First-principles data

Calculations on monoclinic C2H5NO2 (P2_1) (at a pressure of 4 GPa) with rVV10 yield a H − H(P31) of -1.88 meV/atom.